When SnGe [P21/m] is calculated with r2SCAN, the net moment is 0.0 μB/atom.
We ran r2SCAN+U on KFePdF6 [I4/mmm] and found that its largest atomic moment is 4.02 μB, its magnetisation is 0.00 T and its lead of parallel spins over the best other order is -212 meV per magnetic atom.
We ran PBEsol on CaFeAs2 [P21/m] and found that its net moment is 0.0 μB/atom.
When In23C40F37 [P1] is calculated with r2SCAN+rVV10, the volume is 14 Å³/atom.
We ran r2SCAN+U on CsFeO2 [P2_1/c] and found that its volume is 20 Å³/atom.
When InVO4 (indium vanadate) [Pnc2] is calculated with HSE06, the theoretical band gap is 3.7 eV.
We ran r2SCAN on Ca3Y2Sb4 [Pna21] and found that its density is 4.82 g/cm³, its energy above competing phases is 23 meV/atom and its cohesive energy is 4.04 eV/atom.
When D019 Fe3Sn [P6_3/mmc] is calculated with r2SCAN, the shear modulus is 52 GPa and the Young's modulus is 136 GPa.